non-crystalline Ga-Zn oxide of metal composition Ga:Zn = 1:1, O atom (bonded to 2 Ga and 1 Zn; 2.88 Å from the defect) at interstitial H (charge -1; as H on metal; nearest metals Ga at 1.6 Å, Ga at 2.5 Å, Zn at 2.7 Å, Ga at 2.8 Å and Zn at 3.0 Å) by LAK on r2SCAN geometries (remark: such values missed their lab check; a learned potential made the glass; usually not the lowest form at this charge; includes a lasting rearrangement of the glass) => ¹⁷O quadrupolar coupling constant C_Q 3.83 MHz
amorphous Ga-Zn oxide (Ga:Zn = 1:5), O atom (bonded to 1 Ga and 3 Zn; 2.90 Å from the defect) at an O vacancy (charge +2; the missing O was bonded to 2 Ga and 1 Zn; nearest metals Ga at 2.1 Å, Zn at 2.6 Å, Zn at 3.0 Å, Ga at 3.3 Å and Zn at 3.4 Å) by LAK on r2SCAN geometries (remark: such values missed their lab check; a learned potential made the glass; the sign means little, as η is near 1) => ¹⁷O quadrupolar coupling constant C_Q -2.85 MHz
amorphous multicomponent oxide with In, Ga and Zn cations in a mole ratio of 1:1:2, O atom (bonded to 1 In, 1 Ga and 2 Zn at 1.82 to 2.26 Å), defect-free, quenched sample 8 by HSE06 on r2SCAN geometries (remark: such values missed their lab check; a learned potential made the glass) => ¹⁷O quadrupolar coupling constant C_Q 4.77 MHz
amorphous multicomponent oxide with In, Ga and Zn cations in a mole ratio of 3:1:1, O atom (bonded to 2 In and 1 Ga; 3.59 Å from the defect) at interstitial H (charge -1; as H on metal; nearest metals In at 1.9 Å, In at 2.2 Å, Ga at 2.8 Å, Zn at 2.9 Å and In at 2.9 Å) by DFT-r2SCAN (remark: such values missed their lab check; a learned potential made the glass; usually not the lowest form at this charge) => ¹⁷O quadrupolar coupling constant C_Q 5.11 MHz, asymmetry parameter of the nuclear quadrupole interaction 0.30
amorphous multicomponent oxide with In, Ga and Zn cations in a mole ratio of 1:2:1, O atom (bonded to 2 Ga and 1 Zn; 3.83 Å from the defect) at interstitial H (charge +1; as a hydroxyl; nearest metals Ga at 2.5 Å, In at 2.7 Å, In at 3.0 Å, Zn at 3.0 Å and Ga at 3.1 Å) by LAK on r2SCAN geometries (remark: such values missed their lab check; a learned potential made the glass) => ¹⁷O quadrupolar coupling constant C_Q 5.37 MHz
non-crystalline In-Zn oxide of metal composition In:Zn = 1:3, O atom (bonded to 2 In and 2 Zn; 2.71 Å from the defect) at an O vacancy holding one H (charge +1; as H on metal; the missing O was bonded to 1 In and 3 Zn; nearest metals In at 1.8 Å, Zn at 2.1 Å, Zn at 2.2 Å, Zn at 2.2 Å and In at 3.3 Å) by HSE06 on r2SCAN geometries (remark: such values missed their lab check; a learned potential made the glass) => ¹⁷O quadrupolar coupling constant C_Q -2.48 MHz
non-crystalline In-Ga oxide of metal composition In:Ga = 3:1, O atom (bonded to 1 In and 1 Ga; 2.71 Å from the defect) at interstitial H (charge +1; as a hydroxyl; nearest metals In at 2.5 Å, In at 2.7 Å, In at 2.9 Å, In at 3.0 Å and In at 3.1 Å) by HSE06 on r2SCAN geometries (remark: such values missed their lab check; a learned potential made the glass) => ¹⁷O quadrupolar coupling constant C_Q -6.31 MHz
amorphous-phase In2O3, O atom (bonded to 4 In at 2.11 to 2.32 Å), defect-free, quenched sample 5 by HSE06 on r2SCAN geometries (remark: such values missed their lab check; a learned potential made the glass) => ¹⁷O quadrupolar coupling constant C_Q 3.31 MHz
amorphous multicomponent oxide with In, Ga and Zn cations in a mole ratio of 3:2:1, O atom (bonded to 3 In; 2.99 Å from the defect) at an O vacancy (charge +2; the missing O was bonded to 4 In; nearest metals In at 2.3 Å, In at 2.4 Å, In at 2.6 Å, In at 2.7 Å and Ga at 3.3 Å) by HSE06 on r2SCAN geometries (remark: such values missed their lab check; a learned potential made the glass; the structure isn't a minimum in HSE06) => ¹⁷O quadrupolar coupling constant C_Q 5.54 MHz
non-crystalline In-Zn oxide of metal composition In:Zn = 2:1, O atom (bonded to 2 In and 2 Zn at 1.97 to 2.27 Å), defect-free, quenched sample 3 by HSE06 on r2SCAN geometries (remark: such values missed their lab check; a learned potential made the glass) => ¹⁷O quadrupolar coupling constant C_Q 4.00 MHz
amorphous multicomponent oxide with In, Ga and Zn cations in a mole ratio of 1:3:6, O atom (bonded to 2 Ga and 1 Zn; 3.15 Å from the defect) at an O vacancy holding two H (charge +2; as one H on metal and a hydroxyl; the missing O was bonded to 2 Ga and 1 Zn; nearest metals Ga at 1.8 Å, Ga at 1.9 Å, Zn at 2.6 Å, Zn at 3.2 Å and Ga at 3.4 Å) by LAK on r2SCAN geometries (remark: such values missed their lab check; a learned potential made the glass) => ¹⁷O quadrupolar coupling constant C_Q 3.79 MHz
amorphous multicomponent oxide with In, Ga and Zn cations in a mole ratio of 2:3:1, O atom (bonded to 1 In and 2 Ga at 1.85 to 2.16 Å), defect-free, quenched sample 7 by DFT-r2SCAN (remark: such values missed their lab check; a learned potential made the glass) => ¹⁷O quadrupolar coupling constant C_Q 5.42 MHz, asymmetry parameter of the nuclear quadrupole interaction 0.21
non-crystalline In-Zn oxide of metal composition In:Zn = 5:1, O atom (bonded to 3 In; 3.35 Å from the defect) at an O vacancy holding one H (charge +1; as H on metal; the missing O was bonded to 2 In and 2 Zn; nearest metals Zn at 1.9 Å, In at 2.2 Å, In at 2.3 Å, Zn at 2.7 Å and In at 3.8 Å) by DFT-r2SCAN (remark: such values missed their lab check; a learned potential made the glass) => ¹⁷O quadrupolar coupling constant C_Q 5.20 MHz, asymmetry parameter of the nuclear quadrupole interaction 0.62
amorphous multicomponent oxide with In, Ga and Zn cations in a mole ratio of 4:1:1, O atom (bonded to 4 In; 2.61 Å from the defect) at an O vacancy holding two H (charge 0; as two H on metals; the missing O was bonded to 3 In and 1 Zn; nearest metals In at 2.2 Å, Zn at 2.2 Å, In at 2.3 Å, In at 2.5 Å and Ga at 3.2 Å) by DFT-r2SCAN (remark: such values missed their lab check; a learned potential made the glass) => ¹⁷O quadrupolar coupling constant C_Q 1.84 MHz, asymmetry parameter of the nuclear quadrupole interaction 0.65
amorphous Ga2O3, O atom (bonded to 3 Ga at 1.85 to 2.03 Å), defect-free, quenched sample 6 by HSE06 on r2SCAN geometries (remark: such values missed their lab check; a learned potential made the glass) => ¹⁷O quadrupolar coupling constant C_Q 3.97 MHz
amorphous multicomponent oxide with In, Ga and Zn cations in a mole ratio of 5:1:3, O atom (bonded to 3 In; 2.79 Å from the defect) at two interstitial H from a split H2 (charge 0; as one H on metal and a hydroxyl; the metals nearest to either H are Zn at 1.7 Å, Zn at 2.0 Å, In at 2.5 Å, In at 2.6 Å and In at 2.6 Å) by LAK on r2SCAN geometries (remark: such values missed their lab check; a learned potential made the glass) => ¹⁷O quadrupolar coupling constant C_Q 4.72 MHz